At the CCSD(T)//ωB97X-D3(BJ) level, the gas-phase dissociative electron attachment e⁻ + BCl3(NMe3) → BCl2(NMe3) + Cl⁻ (remark: not checked against measurements) shows a 0 K thermochemical threshold energy of 1.43 eV.